DFT results

Crystal & System & Method & Remark & Result \\
\hline
dissociation of adsorbed NH$_3$ into adsorbed NH$_2$ and H on Cl-precovered Ru(0001) (6.9 Cl atoms per nm²) & lateral cell area: 1.02 nm² & RPBE//rev-vdW-DF2 & - & E$_{TS}$ − E$_{IS}$, with the adsorbed reactant as initial state 1.96 eV; E$_a$ of the reverse step, with the products adsorbed apart as the reference 1.02 eV; transition-state energy referenced to the vapour-phase reactant 1.43 eV; transition-state energy relative to that on the clean surface, both referenced to the gas phase 0.71 eV \\
reaction Ir(cod)(Cp)* → Ir(cod)* + (Cp)* on Ir(211) precovered with 7.7 O per nm² & 1.82 nm² cell, cod: 1,5-cyclooctadiene & optB88-vdW//rev-vdW-DF2 & the same calculation in rev-vdW-DF2 missed its lab check on clean surfaces' barriers; DFT didn't follow the whole path & E$_{TS}$ − E$_{IS}$, with the adsorbed reactant as initial state 0.90 eV \\